{"formula": "Nb-Pb compound Nb5Pb", "sg": "Cmmm, #65", "xc": "MACE-MPA-0 (machine-learned potential)", "lowest zone-center optical phonon frequency (negative if imaginary) [cm^-1]": 75.71}
{"formula": "MnGaGe (manganese gallium germanide)", "sg": "P4/nmm, #129", "xc": "r²SCAN", "lowest zone-center optical phonon frequency (negative if imaginary) [cm^-1]": 92.42}
{"formula": "Ti2PdTe3Se3", "sg": "R3, #146", "case": "at the lattice parameters of PdPt2Te3Se3", "xc": "r2SCAN+rVV10", "lowest zone-center optical phonon frequency (negative if imaginary) [cm^-1]": 67.76}
{"formula": "Sr4ZnCdAs4 (strontium zinc cadmium arsenide)", "sg": "Cm, #8", "xc": "PET-OMat-S (machine-learned potential)", "lowest zone-center optical phonon frequency (negative if imaginary) [cm^-1]": 64.02}